First-principles data

gaseous PH2Br, name: bromophosphine | binary-encounter-Bethe (BEB) theory on G0W0 levels//ωB97X-D3(BJ) (remark: not checked against measurements) | peak position of the electron-impact ionization cross section 60 eV
gaseous ZnCl2(NHMe2), name: dichloro(dimethylamine)zinc | binary-encounter-Bethe (BEB) theory on G0W0 levels//ωB97X-D3(BJ) (remark: not checked against measurements) | peak position of the electron-impact ionization cross section 78 eV
gaseous SiCl2(NCO), name: dichloro(isocyanato)silicon | binary-encounter-Bethe (BEB) theory on G0W0 levels//ωB97X-D3(BJ) (remark: not checked against measurements) | peak position of the electron-impact ionization cross section 75 eV
gaseous BrCN, name: cyanogen bromide | binary-encounter-Bethe (BEB) theory on G0W0 levels//ωB97X-D3(BJ) (remark: not checked against measurements) | peak position of the electron-impact ionization cross section 76 eV
gaseous AlHF, name: fluorohydridoaluminium | binary-encounter-Bethe (BEB) theory on G0W0 levels//ωB97X-D3(BJ) (remark: not checked against measurements) | peak position of the electron-impact ionization cross section 72 eV
gaseous CF3CH2CF3, name: 1,1,1,3,3,3-hexafluoropropane | binary-encounter-Bethe (BEB) theory on G0W0 levels//ωB97X-D3(BJ) (remark: not checked against measurements) | peak position of the electron-impact ionization cross section 115 eV
gaseous S(OtBu)2, name: bis(tert-butoxo)sulfur | binary-encounter-Bethe (BEB) theory on Hartree-Fock orbitals with an ωB97M-V threshold (remark: not checked against measurements) | peak position of the electron-impact ionization cross section 79 eV
gaseous SiCl3(NH2), name: aminotrichlorosilane | binary-encounter-Bethe (BEB) theory on G0W0 levels//ωB97X-D3(BJ) (remark: not checked against measurements) | peak position of the electron-impact ionization cross section 70 eV
gaseous GeF4(NCMe), name: (acetonitrile)tetrafluorogermanium | binary-encounter-Bethe (BEB) theory on G0W0 levels//ωB97X-D3(BJ) (remark: not checked against measurements) | peak position of the electron-impact ionization cross section 100 eV
gaseous P(NMe2)3, name: tris(dimethylamino)phosphine | binary-encounter-Bethe (BEB) theory on G0W0 levels//ωB97X-D3(BJ) (remark: not checked against measurements) | peak position of the electron-impact ionization cross section 72 eV
gaseous SiF2Br, name: bromodifluorosilyl radical | binary-encounter-Bethe (BEB) theory on G0W0 levels//ωB97X-D3(BJ) (remark: not checked against measurements) | peak position of the electron-impact ionization cross section 80 eV
gaseous Cl2O, name: dichlorine monoxide | binary-encounter-Bethe (BEB) theory on G0W0 levels//ωB97X-D3(BJ) (remark: not checked against measurements) | peak position of the electron-impact ionization cross section 78 eV